According to r2SCAN+rVV10, tetrakis(dimethylamido)hafnium adsorbed on amorphous Si3N4 surface with 4.3 F atoms and 4.3 NH groups per nm² (1.16 nm² cell) (remark: one patch of a glass that a learned potential made; the slab has a lower form) has a change in the cell's dipole moment on adsorption (positive if its positive end points outward) of 0.45 e Å, a zero-point correction to the adsorption energy of 0.14 eV and a harmonic entropy of adsorption (250 °C, 1 bar) of -268 J/(mol K). At the r2SCAN+rVV10 level, NH3 adsorbed on bare (0001) face of ruthenium (1.01 nm² cell) shows a change in the cell's dipole moment on adsorption (positive if its positive end points outward) of 0.48 e Å, a change in work function on adsorption of -0.86 eV, a zero-point correction to the adsorption energy of 0.11 eV and a harmonic entropy of adsorption (250 °C, 1 bar) of -133 J/(mol K). According to r2SCAN+rVV10, HCOOH adsorbed on bare (110) face of tungsten (1.13 nm² cell) has a change in the cell's dipole moment on adsorption (positive if its positive end points outward) of 0.33 e Å, a change in work function on adsorption of -0.55 eV, a zero-point correction to the adsorption energy of 0.01 eV and a harmonic entropy of adsorption (250 °C, 1 bar) of -192 J/(mol K). According to r2SCAN+rVV10, phenylphosphonic acid adsorbed on amorphous Al2O3 with 7.2 OH/nm² (1.11 nm² cell) (remark: includes a surface proton's move; one patch of a glass that a learned potential made; the slab has a lower form) has a change in the cell's dipole moment on adsorption (positive if its positive end points outward) of 0.31 e Å, a zero-point correction to the adsorption energy of 0.04 eV and a harmonic entropy of adsorption (250 °C, 1 bar) of -239 J/(mol K). According to r2SCAN+rVV10, chlorotrimethylsilane adsorbed on amorphous SiO2 with 4.1 OH/nm² (1.45 nm² cell) (remark: one patch of a glass that a learned potential made; the slab has a lower form) has a change in the cell's dipole moment on adsorption (positive if its positive end points outward) of 0.02 e Å, a zero-point correction to the adsorption energy of 0.02 eV and a harmonic entropy of adsorption (250 °C, 1 bar) of -155 J/(mol K). According to r2SCAN+rVV10, H2 adsorbed on clean CoSi2(111) terminated by a Si-Co-Si trilayer (1.10 nm² cell) has a change in the cell's dipole moment on adsorption (positive if its positive end points outward) of 0.00 e Å, a change in work function on adsorption of -0.01 eV, a zero-point correction to the adsorption energy of 0.01 eV and a harmonic entropy of adsorption (250 °C, 1 bar) of -38 J/(mol K). At the r2SCAN+rVV10 level, tetrakis(dimethylamido)molybdenum adsorbed on bare Co(0001) (0.84 nm² cell) (remark: crowded by its periodic images) shows a change in the cell's dipole moment on adsorption (positive if its positive end points outward) of 0.93 e Å, a change in work function on adsorption of -1.98 eV, a zero-point correction to the adsorption energy of 0.09 eV and a harmonic entropy of adsorption (250 °C, 1 bar) of -279 J/(mol K). According to r2SCAN+rVV10, SiHCl3 adsorbed on Si0.5Ge0.5(100)-(2×1) slab with one Cl adsorbed on each atom of the surface dimers (1.22 nm² cell) (remark: one random arrangement of the alloy) has a change in the cell's dipole moment on adsorption (positive if its positive end points outward) of -0.16 e Å, a zero-point correction to the adsorption energy of 0.01 eV and a harmonic entropy of adsorption (250 °C, 1 bar) of -151 J/(mol K). According to r2SCAN+rVV10, H2 adsorbed on amorphous WO3 slab with a surface OH density of 4.1 per nm², modeling the native oxide on tungsten (1.46 nm² cell) (remark: one patch of a glass that a learned potential made) has a change in the cell's dipole moment on adsorption (positive if its positive end points outward) of 0.02 e Å, a zero-point correction to the adsorption energy of 0.07 eV and a harmonic entropy of adsorption (250 °C, 1 bar) of -82 J/(mol K). At the r2SCAN+rVV10 level, bis(dimethylamino)dimethylsilane adsorbed on amorphous HfO2 with 6.7 OH per nm² (1.19 nm² cell) (remark: one patch of a glass that a learned potential made) shows a change in the cell's dipole moment on adsorption (positive if its positive end points outward) of 0.25 e Å, a zero-point correction to the adsorption energy of 0.10 eV and a harmonic entropy of adsorption (250 °C, 1 bar) of -226 J/(mol K). According to r2SCAN+rVV10, MoOCl4 adsorbed on pristine TiN(100) (1.16 nm² cell) (remark: the adsorbed molecule has a nearly broken bond) has a change in the cell's dipole moment on adsorption (positive if its positive end points outward) of -1.61 e Å, a change in work function on adsorption of 2.46 eV, a zero-point correction to the adsorption energy of 0.03 eV and a harmonic entropy of adsorption (250 °C, 1 bar) of -203 J/(mol K). According to r2SCAN+rVV10, tetrakis(ethylmethylamido)hafnium adsorbed on hydroxylated monoclinic ZrO2(-111), with 4.5 bridging OH per nm² (1.33 nm² cell) (remark: includes a rearrangement of the surface) has a change in the cell's dipole moment on adsorption (positive if its positive end points outward) of 0.18 e Å, a zero-point correction to the adsorption energy of 0.22 eV and a harmonic entropy of adsorption (250 °C, 1 bar) of -324 J/(mol K). According to r2SCAN+rVV10, tetrakis(dimethylamido)zirconium adsorbed on Cu2O(100) slab with 5.6 bridge-bonded OH per nm² (native Cu oxide model) (1.43 nm² cell) (remark: includes a rearrangement of the surface) has a change in the cell's dipole moment on adsorption (positive if its positive end points outward) of 0.21 e Å, a zero-point correction to the adsorption energy of 0.12 eV and a harmonic entropy of adsorption (250 °C, 1 bar) of -292 J/(mol K). At the r2SCAN+rVV10 level, GeCl4 adsorbed on unpassivated, adsorbate-free p(2x2) Si(100) with asymmetric surface dimers (1.18 nm² cell) (remark: a lower, reacted state exists) shows a change in the cell's dipole moment on adsorption (positive if its positive end points outward) of 0.16 e Å, a zero-point correction to the adsorption energy of 0.01 eV and a harmonic entropy of adsorption (250 °C, 1 bar) of -148 J/(mol K). According to r2SCAN+rVV10, bis(tert-butylimido)bis(dimethylamido)molybdenum adsorbed on NH2/NH3-terminated AlN(0001), with NH2 on 3/4 and NH3 on 1/4 of the topmost Al atoms (1.00 nm² cell) (remark: crowded by its periodic images; the polar slab has an unscreened field) has a change in the cell's dipole moment on adsorption (positive if its positive end points outward) of 0.08 e Å, a zero-point correction to the adsorption energy of 0.02 eV and a harmonic entropy of adsorption (250 °C, 1 bar) of -210 J/(mol K). According to r2SCAN+rVV10, MoCl5 adsorbed on bare (111) face of platinum (1.07 nm² cell) (remark: includes a change of the surface's moments; its electronic state is in doubt) has a change in the cell's dipole moment on adsorption (positive if its positive end points outward) of -0.15 e Å, a change in work function on adsorption of 0.26 eV, a zero-point correction to the adsorption energy of 0.02 eV and a harmonic entropy of adsorption (250 °C, 1 bar) of -195 J/(mol K). At the r2SCAN+rVV10 level, bis(2,4-dimethylpentadienyl)ruthenium adsorbed on bare (110) face of molybdenum (1.12 nm² cell) (remark: the adsorbed molecule has a nearly broken bond) shows a change in the cell's dipole moment on adsorption (positive if its positive end points outward) of 0.97 e Å, a change in work function on adsorption of -1.62 eV, a zero-point correction to the adsorption energy of -0.31 eV and a harmonic entropy of adsorption (250 °C, 1 bar) of -240 J/(mol K). At the r2SCAN+rVV10 level, MoOCl4 adsorbed on bare (100) face of copper (1.01 nm² cell) (remark: a structure isn't fully relaxed) shows a change in the cell's dipole moment on adsorption (positive if its positive end points outward) of -0.31 e Å, a change in work function on adsorption of 0.47 eV, a zero-point correction to the adsorption energy of 0.01 eV and a harmonic entropy of adsorption (250 °C, 1 bar) of -181 J/(mol K). At the r2SCAN+rVV10 level, H2 adsorbed on a full inhibitor layer of butanethiol (bound by BuSH + OH* → C4H9S* + H2O; 3.1 per nm²) on amorphous Ta2O5 with 4.7 OH per nm² (1.27 nm² cell) (remark: one patch of a glass that a learned potential made; the slab has a lower form) shows a change in the cell's dipole moment on adsorption (positive if its positive end points outward) of -0.01 e Å, a zero-point correction to the adsorption energy of 0.08 eV and a harmonic entropy of adsorption (250 °C, 1 bar) of -87 J/(mol K). At the r2SCAN+rVV10 level, bis(2,4-dimethylpentadienyl)ruthenium adsorbed on amorphous MoO3 with 4.1 × 10¹⁴ OH/cm² (model of Mo native oxide) (1.46 nm² cell) (remark: a structure isn't fully relaxed; includes a surface proton's move; its electronic state is in doubt; one patch of a glass that a learned potential made) shows a change in the cell's dipole moment on adsorption (positive if its positive end points outward) of 1.95 e Å.